Simulation summary

According to DFT (PBEsol), cobalt at the Σ27 (115)[1$\bar{1}$0] symmetric tilt boundary in face-centered cubic copper (Γ = 1/1.00 atoms/nm²) (remark: the same calculation in r2SCAN missed its lab check) has an E$_{seg}$ at the most favorable segregation site, relative to a substitutional site in bulk Cu (negative if bound) of 0.10 eV.
At the rev-vdW-DF2//r2SCAN+rVV10 level, the reaction N-H* + SiMe3(NHSiMe3) → N-SiMe3* + SiMe3(NH2) (SiMe3(NHSiMe3) = hexamethyldisilazane) on NH$_{2}$/NH-terminated amorphous Si$_{3}$N$_{4}$ (4.3 NH$_{2}$/nm², 4.3 NH/nm²) (1.16 nm² supercell) (remark: not checked against measurements; its edge-sharing tetrahedra may be unusually reactive; one patch of a glass that a learned potential made; the slab has a lower form) shows an energy change of reaction from isolated reactants to adsorbed products of -0.94 eV, an overall energy change of reaction from isolated reactants to isolated products of -0.19 eV and an energy required to desorb the gaseous product of 0.75 eV.
At the optB88-vdW//rev-vdW-DF2 level, BF* dissociation to B* and F* on the Mo(321) surface (remark: the same calculation in rev-vdW-DF2 missed its lab check) shows an E$_{a}$ from the adsorbed reactant of 0.63 eV.
At the RPBE + transition-state theory with r2SCAN vibrations level, Al$_{2}$Ca in Fd$\bar{3}$m (Ca-rich by 0.2 at.%) (remark: the same calculation in r2SCAN missed its lab check on diffusion in compounds; a lower path may exist) shows a local Arrhenius slope at 300 °C, as an activation energy, of the net-transport (not tracer) diffusivity of Ca of 1.33 eV, a log10 D_Ca (cm²/s) at 100 °C, net transport, not tracer of -22.9, a log10 D_Ca (cm²/s) at 300 °C, net transport, not tracer of -16.7 and a log10 D_Ca (cm²/s) at 400 °C, net transport, not tracer of -14.9.
At the HSE06 (relaxed in HSE06) level, chlorine interstitial in low-density a-InGaZnO$_{4}$ with a density of 5.53 g cm⁻³ (for E$_{F}$ at the CB minimum and ½Cl$_{2}$ as the reservoir, at the position where Cl settles at charge -1 as chloride, with bond distances of 2.45 Å to Ga and of 2.65 and 2.98 Å to In) (remark: a learned potential made the glass; not checked against measurements; one site in one model) shows an E$_{form}$, charge state -1 of -1.35 eV.
At the RPBE on r2SCAN+rVV10 geometries level, single Rh atom on freestanding pristine monolayer 1T-PtS$_{2}$ (remark: not checked against measurements; may not be converged; a trap on the path costs more to leave) shows a through-plane migration barrier across the sheet from the landing site of 2.34 eV.
According to r2SCAN+rVV10, bilayer GaSe (parallel, AbbA BccB stacking) (bottom-up stacking notation, uppercase anions) (remark: not checked against measurements) has a valence band maximum with respect to the top-side vacuum level, at 0.14 of the Γ→K distance of -5.740 eV, a projected weight of the highest-energy valence band state on layer 1 from the bottom of 49 %, a projected weight of the highest-energy valence band state on layer 2 from the bottom of 51 %, a conduction band edge at Γ with respect to the vacuum level above the slab of -3.692 eV, a CBM weight on layer 1 from the bottom of 51 % and a CBM weight on layer 2 from the bottom of 49 %.
According to transition-state theory on rev-vdW-DF2//r2SCAN+rVV10, the reaction [C4H9S]* + Ru(chd)(CO)3 → [C4H9S]Ru(chd)(CO)2* + CO (Ru(chd)(CO)3 = tricarbonyl(1,3-cyclohexadiene)ruthenium) at a full inhibitor layer of butanethiol (bound by BuSH → C4H9S* + ½ H2; 5.7 per nm²), less one molecule per cell, on bare (0001) face of ruthenium (at a gas pressure of 10 Pa, in a 1.57 nm² simulation cell) (remark: not checked against measurements; from a constrained structure, not a true saddle; the final products' energy is unknown; the top may be a constrained point on the way into the layer; with estimated vibrations) has a log10 of the net rate per site in s⁻¹ at 150 °C, ignoring competing reactions of -43.9, a log10 of the net rate per site in s⁻¹ at 250 °C, ignoring competing reactions of -35.9 and a log10 of the net rate per site in s⁻¹ at 350 °C, ignoring competing reactions of -30.4.
At the ωB97M-V/SMD//B3LYP-D4 level, the reaction H$_{2}$O + SiH(OH)(SiH$_{3}$)(OSiH$_{3}$) → Si(OH)$_{2}$(SiH$_{3}$)(OSiH$_{3}$) + H$_{2}$ in aqueous solution (non-ionized species at 1 mol·L⁻¹ in pure water, solvent not modeled explicitly) (remark: checked against only a few measurements) shows a reaction Gibbs energy Δ$_{r}$G at 25 °C of -92.2 kJ/mol and an E$_{el}$(products) − E$_{el}$(reactants) of -78.6 kJ/mol.
At the rev-vdW-DF2 level, the step SiCl* + H* → HCl* + Si* on the (111) facet of Rh (remark: this method missed its lab check; only an estimate, as no saddle converged) shows an E$_{a}$ relative to separately adsorbed reactants of 1.63 eV.
According to HSE06 on r2SCAN geometries, an O atom (bonded to 2 In, 1 Ga and 1 Zn; 2.54 Å from the defect) at interstitial H (charge -1; as H on metal; nearest metals In at 1.8 Å, Ga at 2.0 Å, Ga at 2.6 Å, Zn at 2.8 Å and In at 3.4 Å) in amorphous In-Ga-Zn oxide (In:Ga:Zn = 5:1:3) (remark: such values missed their lab check; a learned potential made the glass; usually not the lowest form at this charge) has a nuclear quadrupole coupling constant C_Q of ¹⁷O of 2.67 MHz.
At the DD-PBE0 on HSE06 geometries level, a pair made of a Zn substitutional and a Sn substitutional in silicon (charge -1, spin 1/2, about C3v symmetry, nucleus: Si with 4 Si at 2.35 to 2.36 Å, 5.99 Å from the atom with the most spin, mean of 3 alike) (remark: the isotropic part lacks core polarization) shows an isotropic hyperfine constant a(²⁹Si) of -8.09 MHz and a ²⁹Si dipolar hyperfine coupling T (A∥ = a$_{iso}$ + 2T) of -1.74 MHz.
At the LAK ΔSCF on r2SCAN geometries level, an O atom (neighbours Ga at 1.83 Å (which has 4 O), In at 2.10 Å (6 O), In at 2.14 Å (5 O)) in amorphous In-Ga-Zn oxide (In:Ga:Zn = 1:2:1) (defect-free, quenched sample 4) (remark: not checked against measurements; a learned potential made the glass) shows an O 1s BE shift vs. mean O BE of the defect-free film of -0.04 eV.
At the HSE06 on r2SCAN geometries level, an O atom (bonded to 2 In and 1 Zn; 3.39 Å from the defect) (the higher in coupling of 2 such) at an O vacancy (charge +2; the missing O was bonded to 4 In; nearest metals In at 2.1 Å, In at 2.2 Å, In at 2.6 Å, In at 2.9 Å and In at 3.5 Å) in amorphous In-Ga-Zn-O (In:Ga:Zn = 2:1:1) (remark: such values missed their lab check; a learned potential made the glass) shows a nuclear quadrupole coupling constant C_Q of ¹⁷O of 5.90 MHz.
At the r2SCAN+rVV10 level, polar o-Hf$_{0.5}$Zr$_{0.5}$O$_{2}$ with 6.25% of the cations replaced by Si ((001) layer under equibiaxial strain of -2%, one Hf$_{15}$Zr$_{15}$Si$_{2}$O$_{64}$ special quasi-random cell, domain-wall-free polarization reversal through the tetragonal phase) shows an average displacement of the anions with respect to the cations of 0.508 Å and a path-averaged effective charge of an anion of -2.01 e.
According to ωB97X-D3(BJ), gaseous SiH(OH)⁺ (doublet, cation of: hydrido(hydroxo)silicon) has a r(Si-H) (center to ligand) of 1.501 Å, a Si–O separation of 1.569 Å and a H–Si–O valence angle of 112 deg.